Calculated properties

r2SCAN+rVV10 run on Ca3C3Cl2 (space group Cmcm), (010) surface finished: surface energy = 0.8 J/m2
r2SCAN+rVV10 run on HgCdTe2 (space group R3m), (10-14) surface finished: surface energy = 0.3 J/m2
r²SCAN run on Bi3AlTa12O36 (space group Cm), (010) surface (remark: may be polar) finished: surface energy = 1.4 J/m2
r²SCAN run on Ni4Ta2O9 (space group P-3c1), (0001) surface finished: surface energy = 1.2 J/m2
r2SCAN+rVV10 run on Th5Tc3 (space group P63/mcm), (0001) surface finished: surface energy = 1.4 J/m2
r²SCAN run on Ir2NbAl (space group P4/mmm), (101) surface finished: surface energy = 2.9 J/m2
r²SCAN run on CdZn4O5 (space group Cmc21), (530) surface finished: surface energy = 1.1 J/m2
r2SCAN+rVV10 run on Al2SbP (space group I-42d), (211) surface finished: surface energy = 1.0 J/m2